formula  space group  functional  absorption of a small sphere in water (400 to 700 nm) [μm²/μm³]  absorption of a small sphere in water (700 to 1350 nm) [μm²/μm³]
HfTcCoSn  F-43m  r2SCAN  11  2.7
monoclinic BaBSe₃  C2/m, #12  r²SCAN+rVV10  17  1.9
cubic ScRuIrSn  F-43m, #216  r2SCAN  10  2.9
Ca2Pt3CuSn4  P-4m2  r2SCAN  29  5.8
tetragonal ScNi₄B₄  P4₂/nmc, #137  r2SCAN  21  5.9
tetragonal Y₃NiRh₂  P4/mmm, #123  r2SCAN  23  6.7
orthorhombic Nb₂Zn₃Ga₃  Pmmm, #47  r2SCAN  11  7.6
tetragonal Pt₂Si  I4/mmm, #139  r2SCAN  20  4.4
rhombohedral Y₈IrGe₃Te₄  R-3m, #166  r²SCAN+rVV10  12  5.6
NiAlGe  P4/nmm  r2SCAN  12  7.8
Ca2Ag4GaAl3  P-4m2  r2SCAN  32  3.6
tetragonal PtCu₉Au₂  P4/mmm, #123  r2SCAN  23  3.1
monoclinic NiRh₂Se₄  C2/m, #12  r2SCAN  17  5.0
CuNiCo4Se8  F-43m  r2SCAN  17  5.7
tetragonal Ta₂Ga  I4/mcm, #140  r2SCAN  11  4.9
hexagonal YZnSn  P6₃/mmc, #194  r2SCAN  12  2.8